DFT-r2SCAN gives Y3Mg2AgAu3 (space group Amm2) a 44 component of the elastic stiffness tensor in Voigt notation of 27.9 GPa, a 55 component of the elastic stiffness tensor in Voigt notation of 35.0 GPa and a 66 component of the elastic stiffness tensor in Voigt notation of 34.6 GPa.
r2SCAN+rVV10 gives monoclinic C16H19OP (space group Pc) a 11 component of the elastic stiffness tensor in Voigt notation of 19.5 GPa, a 12 component of the elastic stiffness tensor in Voigt notation of 7.8 GPa, a 13 component of the elastic stiffness tensor in Voigt notation of 8.6 GPa, a 22 component of the elastic stiffness tensor in Voigt notation of 23.7 GPa, a 23 component of the elastic stiffness tensor in Voigt notation of 7.3 GPa and a 33 component of the elastic stiffness tensor in Voigt notation of 21.5 GPa.
DFT-r2SCAN gives tetragonal Ag3Ga2AlSe6 (space group I-4) a 11 component of the elastic stiffness tensor in Voigt notation of 77.2 GPa, a 12 component of the elastic stiffness tensor in Voigt notation of 50.5 GPa, a 13 component of the elastic stiffness tensor in Voigt notation of 50.0 GPa, a 33 component of the elastic stiffness tensor in Voigt notation of 66.4 GPa, a 44 component of the elastic stiffness tensor in Voigt notation of 20.5 GPa and a 66 component of the elastic stiffness tensor in Voigt notation of 26.8 GPa.
DFT-r2SCAN gives monoclinic PrSbO4 (space group P21/c) a 11 component of the elastic stiffness tensor in Voigt notation of 151 GPa, a 12 component of the elastic stiffness tensor in Voigt notation of 55.5 GPa, a 13 component of the elastic stiffness tensor in Voigt notation of 80.0 GPa, a 22 component of the elastic stiffness tensor in Voigt notation of 147 GPa, a 23 component of the elastic stiffness tensor in Voigt notation of 65.3 GPa and a 33 component of the elastic stiffness tensor in Voigt notation of 214 GPa.
DFT-r2SCAN gives orthorhombic ZrTiW (space group Imma) a 44 component of the elastic stiffness tensor in Voigt notation of 44.7 GPa, a 55 component of the elastic stiffness tensor in Voigt notation of 15.1 GPa and a 66 component of the elastic stiffness tensor in Voigt notation of 31.4 GPa.
r2SCAN+rVV10 gives monoclinic Y6Bi2Sb3Te (space group C2/m) a 44 component of the elastic stiffness tensor in Voigt notation of 67.5 GPa, a 55 component of the elastic stiffness tensor in Voigt notation of 34.0 GPa, a 66 component of the elastic stiffness tensor in Voigt notation of 30.1 GPa, a 15 component of the elastic stiffness tensor in Voigt notation of 17.0 GPa, a 25 component of the elastic stiffness tensor in Voigt notation of -9.3 GPa and a 35 component of the elastic stiffness tensor in Voigt notation of -7.6 GPa.
DFT-r2SCAN gives MgGaRhO4 (space group Imma) a 11 component of the elastic stiffness tensor in Voigt notation of 320 GPa, a 12 component of the elastic stiffness tensor in Voigt notation of 128 GPa, a 13 component of the elastic stiffness tensor in Voigt notation of 140 GPa, a 22 component of the elastic stiffness tensor in Voigt notation of 346 GPa, a 23 component of the elastic stiffness tensor in Voigt notation of 159 GPa and a 33 component of the elastic stiffness tensor in Voigt notation of 283 GPa.
DFT-r2SCAN predicts that monoclinic Y2RuGa2 (space group C2/m) has a 46 component of the elastic stiffness tensor in Voigt notation of -4.0 GPa.
DFT-r2SCAN predicts that orthorhombic CaZnIn2 (space group Cmcm) has a 44 component of the elastic stiffness tensor in Voigt notation of 8.1 GPa, a 55 component of the elastic stiffness tensor in Voigt notation of 41.1 GPa and a 66 component of the elastic stiffness tensor in Voigt notation of 19.5 GPa.
r2SCAN+rVV10 gives triclinic OsC6N4H8Cl4 (space group P-1) a 24 component of the elastic stiffness tensor in Voigt notation of -0.9 GPa, a 25 component of the elastic stiffness tensor in Voigt notation of 0.3 GPa, a 26 component of the elastic stiffness tensor in Voigt notation of 0.3 GPa, a 34 component of the elastic stiffness tensor in Voigt notation of 4.1 GPa, a 35 component of the elastic stiffness tensor in Voigt notation of 7.2 GPa and a 36 component of the elastic stiffness tensor in Voigt notation of -2.6 GPa.
DFT-r2SCAN gives tetragonal Ti2Pt2Zn (space group P4/mbm) a 11 component of the elastic stiffness tensor in Voigt notation of 218 GPa, a 12 component of the elastic stiffness tensor in Voigt notation of 168 GPa, a 13 component of the elastic stiffness tensor in Voigt notation of 141 GPa, a 33 component of the elastic stiffness tensor in Voigt notation of 218 GPa, a 44 component of the elastic stiffness tensor in Voigt notation of 68.8 GPa and a 66 component of the elastic stiffness tensor in Voigt notation of 76.4 GPa.
DFT-r2SCAN gives LaYMo2Si2C (space group Cm) a 46 component of the elastic stiffness tensor in Voigt notation of 9.1 GPa.
DFT-r2SCAN predicts that triclinic Ba2CuTeO6 (space group P-1) has a 45 component of the elastic stiffness tensor in Voigt notation of 9.4 GPa, a 46 component of the elastic stiffness tensor in Voigt notation of 2.8 GPa and a 56 component of the elastic stiffness tensor in Voigt notation of 8.6 GPa.
DFT-r2SCAN gives monoclinic TaNbC (space group C2/m) a 44 component of the elastic stiffness tensor in Voigt notation of 178 GPa, a 55 component of the elastic stiffness tensor in Voigt notation of 172 GPa, a 66 component of the elastic stiffness tensor in Voigt notation of 84.4 GPa, a 15 component of the elastic stiffness tensor in Voigt notation of 11.6 GPa, a 25 component of the elastic stiffness tensor in Voigt notation of 13.9 GPa and a 35 component of the elastic stiffness tensor in Voigt notation of -21.2 GPa.
DFT-r2SCAN predicts that monoclinic Na4BiInO6 (space group C2) has a 46 component of the elastic stiffness tensor in Voigt notation of -2.4 GPa.
DFT-r2SCAN predicts that monoclinic Pt3CuSn (space group C2/c) has a 11 component of the elastic stiffness tensor in Voigt notation of 281 GPa, a 12 component of the elastic stiffness tensor in Voigt notation of 177 GPa, a 13 component of the elastic stiffness tensor in Voigt notation of 159 GPa, a 22 component of the elastic stiffness tensor in Voigt notation of 249 GPa, a 23 component of the elastic stiffness tensor in Voigt notation of 161 GPa and a 33 component of the elastic stiffness tensor in Voigt notation of 302 GPa.
r2SCAN+U+rVV10 predicts that triclinic Fe(CO3)(SO4) (space group P-1) has a 11 component of the elastic stiffness tensor in Voigt notation of 43.0 GPa, a 12 component of the elastic stiffness tensor in Voigt notation of 7.4 GPa, a 13 component of the elastic stiffness tensor in Voigt notation of 17.1 GPa, a 22 component of the elastic stiffness tensor in Voigt notation of 119 GPa, a 23 component of the elastic stiffness tensor in Voigt notation of 7.8 GPa and a 33 component of the elastic stiffness tensor in Voigt notation of 39.3 GPa.
DFT-r2SCAN gives rhombohedral Fe3Rh4Cu (space group R-3m) a 11 component of the elastic stiffness tensor in Voigt notation of 364 GPa, a 12 component of the elastic stiffness tensor in Voigt notation of 155 GPa, a 13 component of the elastic stiffness tensor in Voigt notation of 132 GPa, a 33 component of the elastic stiffness tensor in Voigt notation of 382 GPa, a 44 component of the elastic stiffness tensor in Voigt notation of 80.3 GPa and a 14 component of the elastic stiffness tensor in Voigt notation of -32.7 GPa.
DFT-r2SCAN predicts that monoclinic glycine sodium nitrate (space group Cc) has a 44 component of the elastic stiffness tensor in Voigt notation of 9.2 GPa, a 55 component of the elastic stiffness tensor in Voigt notation of 7.0 GPa, a 66 component of the elastic stiffness tensor in Voigt notation of 8.3 GPa, a 15 component of the elastic stiffness tensor in Voigt notation of 2.1 GPa, a 25 component of the elastic stiffness tensor in Voigt notation of -2.7 GPa and a 35 component of the elastic stiffness tensor in Voigt notation of -0.9 GPa.
DFT-r2SCAN gives Mn3Rh (space group I4/mmm) a 11 component of the elastic stiffness tensor in Voigt notation of 174 GPa, a 12 component of the elastic stiffness tensor in Voigt notation of 97.2 GPa, a 13 component of the elastic stiffness tensor in Voigt notation of 91.1 GPa, a 33 component of the elastic stiffness tensor in Voigt notation of 181 GPa, a 44 component of the elastic stiffness tensor in Voigt notation of 104 GPa and a 66 component of the elastic stiffness tensor in Voigt notation of 110 GPa.
r2SCAN+rVV10 gives triclinic C12H14Cl2N2O8 (space group P-1) a 11 component of the elastic stiffness tensor in Voigt notation of 26.0 GPa, a 12 component of the elastic stiffness tensor in Voigt notation of 13.7 GPa, a 13 component of the elastic stiffness tensor in Voigt notation of 11.7 GPa, a 22 component of the elastic stiffness tensor in Voigt notation of 23.7 GPa, a 23 component of the elastic stiffness tensor in Voigt notation of 7.4 GPa and a 33 component of the elastic stiffness tensor in Voigt notation of 40.8 GPa.
DFT-r2SCAN predicts that monoclinic SbO2F (space group Cc) has a 11 component of the elastic stiffness tensor in Voigt notation of 152 GPa, a 12 component of the elastic stiffness tensor in Voigt notation of -10.5 GPa, a 13 component of the elastic stiffness tensor in Voigt notation of 67.9 GPa, a 22 component of the elastic stiffness tensor in Voigt notation of 136 GPa, a 23 component of the elastic stiffness tensor in Voigt notation of 63.1 GPa and a 33 component of the elastic stiffness tensor in Voigt notation of 199 GPa.
DFT-r2SCAN predicts that tetragonal ZrTa2Nb (space group P4/mmm) has a 11 component of the elastic stiffness tensor in Voigt notation of 233 GPa, a 12 component of the elastic stiffness tensor in Voigt notation of 101 GPa, a 13 component of the elastic stiffness tensor in Voigt notation of 122 GPa, a 33 component of the elastic stiffness tensor in Voigt notation of 204 GPa, a 44 component of the elastic stiffness tensor in Voigt notation of 43.0 GPa and a 66 component of the elastic stiffness tensor in Voigt notation of 40.0 GPa.
DFT-r2SCAN gives orthorhombic YRh3Si2 (space group Imma) a 44 component of the elastic stiffness tensor in Voigt notation of 117 GPa, a 55 component of the elastic stiffness tensor in Voigt notation of 88.4 GPa and a 66 component of the elastic stiffness tensor in Voigt notation of 82.2 GPa.